Calculated properties

compound, symmetry, case, theory, remark, result
(11-20) ordered Sc0.75Al0.25N surface, R-3m, t_film = 6.3 Å, PW91, -, ionisation energy 3.55 eV
(11-20) InSeTeY surface, R3m, t_film = 4.2 Å, DFT-PBEsol, -, conduction band minimum below the vacuum level 3.36 eV
Ti3CN2, P21/m, "neutral Ti vacancy (next to 2 C and 4 N), 24-atom cell, from the pure elements", revTPSS, doubtful: it includes the strain energy of another functional's geometry, formation energy 5.12 eV
(010) GeSi2Sn3 surface, Imm2, "slab thickness 8.6 Å, H-passivated", PET-OMAD-S (machine-learned potential), -, γ (relative to bulk and molecular H2) 0.343 J m⁻²
As3Bi2Br3In2, Cm, -, r²SCAN+D4, -, theoretical energy band gap 0.24 eV
Bi2MgTiZr2, Immm, -, DFT (LDA), -, theoretical energy band gap 0.00 eV
Nb2VN3, Pmn21, "(100) surface, 8.7 Å film", RPBE, -, theoretical energy band gap 0.00 eV
BiK2O6Sb, R3, -, mBJ, -, theoretical energy band gap 2.68 eV
F6NbZr, Fm-3m, "neutral vacant Nb site, 32-atom cell, μ_i = μ_i(pure element)", PET-MAD-S 1.6 (machine-learned potential), -, formation energy -1.67 eV
BrIMg, P3m1, -, PBE+D3(BJ), -, V/N 29.9 A^3/atom
(110) chalcopyrite MgP2Sn surface, -, t_film = 8.4 Å, DFT-PBE, -, surface energy per unit area 0.67 J m⁻²
Al2AsInSr, P3m1, "substitutional Pb on the As site, 1 in every 6 substituted", DFT-PBEsol, -, cell parameter a 4.392 Å; c lattice constant 7.665 Å; mean distance between the dopant and its 4 nearest neighbours 2.861 Å; relative change in volume per atom 1.661 %
CHfNTi, P4/mmm, "neutral vacant Hf site, -1% biaxial epitaxial strain on (001) (ordered-phase indexing), 32-atom simulation cell, elemental phases as reference", DFT-PBE, doubtful: it includes the strain energy of another functional's geometry, formation energy 4.58 eV
(101) θ-Al2Cu surface, I4/mcm, t_film = 9.4 Å, r²SCAN+D3(BJ), -, electron work function 4.62 eV
Mo3NaSe3, P6_3/m, "substitutional Li on the Na site, 1 in every 4 substituted", DFT-PBEsol, -, substitutional energy 0.28 eV
ScAlB2N4, Pm, -, DFT-PBEsol, -, ΔH_f -1.09 eV/atom